Computed values

Calculations on CsRb₂AgF₄ (space group Imm2) with PBEsol yield a static dielectric constant of 8.5. Calculations on YScCu2O2S2 (space group P4mm) with r2SCAN+D3(BJ)-ATM yield a static dielectric constant of 30.3.